Calculated properties

crystal, symmetry, method, result
SrCo₂In₂, #139, DFT (r2SCAN), "density 6.779 g cm⁻³; average nearest-neighbor distance ⟨d_NN⟩ 2.704 Å; a-axis lattice constant 4.481 Å; lattice parameter c 10.62 Å; ⟨d_NN⟩ (In site, 4-fold coordination) 2.512 Å"
ordered TaMo₀.₅W₀.₅S₄, #1, r2SCAN+D3(BJ), density 6.705 g cm⁻³; average nearest-neighbor distance ⟨d_NN⟩ 2.419 Å; a-axis lattice constant 6.342 Å; unit-cell edge length b 6.508 Å; lattice parameter c 6.516 Å; mean bond length at the W site for 6-fold coordination 2.414 Å